Crystal  Symmetry  Case  Method  Remark  Highest-frequency Γ mode without LO–TO splitting [cm⁻¹]  experiment
anatase-type SnO2  I41/amd  -  LDA  without LO-TO splitting  748  SnO2 (rutile, P42/mnm): highest zone-centre phonon 782 cm⁻¹ (single crystal, B2g, Raman active)
CuScO2  R-3m  keeping the CuInO2 lattice  r²SCAN  without LO-TO splitting  638  -
WNi  P4/mmm  +1.6% biaxial strain in the (001) plane, other dimensions held  r²SCAN  without LO-TO splitting  203  -
ordered Sn0.1875Ge0.8125  P3m1  -  GFN1-xTB (tight binding)  without LO-TO splitting  248  -
Hg2Mg5S6Te  R3m  -  PET-OMat-S (machine-learned potential)  without LO-TO splitting  363  -
L10 AuCu  P4/mmm  -  EAM (force field)  without LO-TO splitting  214  -
ScYAlN3  P3m1  -  PET-OMAD-S (machine-learned potential)  without LO-TO splitting  710  -
KCuAgI3  Pmm2  -  PBE+D3  without LO-TO splitting  147  -
YInAlN3  C2/m  -  GGA-PBEsol  without LO-TO splitting  627  -
AlCl3  Pm-3m  -  GGA-PBE  without LO-TO splitting  263  -
Sn3Se2Te  I4/mmm  -  GGA-PBE  without LO-TO splitting  103  -
NbWCN  Pmm2  -1.5% biaxial strain in the (010) plane  PET-OMat-S (machine-learned potential)  without LO-TO splitting  688  -
YLuSi2O7  C2  external pressure of 4.5 GPa  GGA-PBEsol  without LO-TO splitting  1090  -
Pb2HfSnO6  I4mm  -  SevenNet-l3i5 (machine-learned potential)  without LO-TO splitting  758  -
MgSi3  P-6m2  -  GGA-PBE  without LO-TO splitting  324  -
Ag5PS4Cl2  Amm2  -  GGA-PBEsol  without LO-TO splitting  501  -